First-principles data

Calculations on HfZrRu2Co8 in P-4m2 with mBEEF (remark: doubtful: it includes the strain energy of another functional's geometry) yield an energy of mixing from ZrRuCo4 and HfRuCo4 in the F-43m structure of 0.119 meV/atom.